Calculated properties

formula; space group; case; method; largest spin moment on one atom [μB]; measured
LuVCd; Fmm2, no. 42; -; SCAN; 2.708; -
MnAl2O4 spinel; Fd-3m; -; optB86b-vdW+U; 4.560; ordered moment = 3.91 μB (cubic, for Mn, 4.2 K)
Cd2Mn3O8; C2/m, no. 12; -; PBEsol; 2.435; -
V2SSe3; P3m1, no. 156; constrained to the W2SSe3 lattice; HSE03; 1.138; -